formula & case & functional & remark & result \\
\hline
amorphous Al2O3 on amorphous In3GaZn2O8 & O atom (bonded to 1 Ga at 1.88 Å, 2 Zn at 1.95 to 2.05 Å and 1 In at 2.31 Å; 5.3 Å from the defect's centre; 6.9 Å into the amorphous In3GaZn2O8 from the interface) at an O vacancy with added 2 F (charge 0; 6.6 Å into the amorphous In3GaZn2O8 from the interface) in a stack & PBEsol ΔSCF on HSE06 geometries & atoms' shifts narrowly missed their lab check; one small model of the interface; includes a wider rearrangement of the stack & core-level O 1s binding-energy shift (relative to the same atom without the defect) 0.65 eV; initial-state part of the O 1s shift (relative to the same atom without the defect) 0.81 eV; final-state (screening) part of the O 1s shift (relative to the same atom without the defect) -0.16 eV \\
low-density amorphous InGaZnO$_4$ (4.75 g/cm³) & O atom (neighbours Ga at 1.91 Å (which has 4 O), In at 2.05 Å (5 O), In at 2.25 Å (5 O), In at 2.65 Å (6 O)), defect-free, quenched sample 2 & HSE06 ΔSCF on r²SCAN geometries & not checked against measurements; a learned potential made the glass & core-level O 1s binding-energy shift (relative to its element's mean in the defect-free film) -0.04 eV \\